r2SCAN on HSE06 geometries run on m-hafnium dioxide, Si-Y pair (Si_Hf–Y_Hf), charge 0, spin 1/2, about C1 symmetry, nucleus: Hf with 7 O at 2.01 to 2.27 Å, 2.12 Å from the atom with the most spin (remark: a lower, rearranged state exists) finished: net spin on the atom (in its Voronoi cell) = -0.013 electrons